We ran hybrid DFT (HSE06) on the (100) surface of tetragonal Ag2 Cu1 Se4 Sn1 (I-42m, No. 121) (5.7 Å thick) and found that its DOS within ~0.2 eV of EF is 0.271 states/eV per atom.
We ran DFT-PBEsol on the (100) surface of Cu3In (I4/mmm) (7.6 Å film) and found that its WF is 4.5 eV.
We ran DFT (r2SCAN) on the (100) surface of tetragonal Ag2 Rh1 Zn5 (I4/mmm, No. 139) (3.9 Å thick) and found that its average distance from each atom to its closest neighbor is 2.537 Å, its slab thickness between the outermost nuclei is 3.233 Å and its shortest interatomic distance d_min is 2.439 Å.
We ran hybrid DFT (HSE06) on the (001) surface of WNiSi (Pnma) (3.5 Å film) (remark: doubtful: it includes the strain energy of another functional's geometry) and found that its specific surface energy is 2.6 J/m².